DFT results

## 4H-SiC, rhodium at an interstitial site, 4H polytype, charge +2, spin 1/2, about Cs symmetry, nucleus: C with 4 Si at 1.88 to 1.99 Å and 1 Rh at 2.32 Å, 2.32 Å from the atom with the most spin
HSE06 results
A(¹³C) principal value (smallest in magnitude): 50.0 MHz
¹³C hyperfine principal value A2 (intermediate in magnitude): 51.1 MHz
A(¹³C) principal value (largest in magnitude): 83.6 MHz
core contribution to A_iso(¹³C): -11.0 MHz

## C in Fd-3m, substitutional zinc, charge -1, spin 1/2, about C3v symmetry, nucleus: C with 4 C at 1.53 to 1.55 Å, 2.35 Å from the atom with the most spin, mean of 3 alike
HSE06 results
A(¹³C) principal value (smallest in magnitude): 24.1 MHz
¹³C hyperfine principal value A2 (intermediate in magnitude): 24.4 MHz
A(¹³C) principal value (largest in magnitude): 38.6 MHz
core contribution to A_iso(¹³C): -4.59 MHz

## α-Al2O3 in R-3c, carbon-for-aluminum substitution complexed with a calcium-for-aluminum substitution, charge +1, spin 1/2, about C1 symmetry, nucleus: C with 3 O at 1.28 to 1.30 Å, part of the defect, 2.71 Å from the atom with the most spin
HSE06 results
remark: a lower, rearranged state exists
A(¹³C) principal value (smallest in magnitude): -0.53 MHz
¹³C hyperfine principal value A2 (intermediate in magnitude): -0.81 MHz
A(¹³C) principal value (largest in magnitude): 1.58 MHz
core contribution to A_iso(¹³C): -0.03 MHz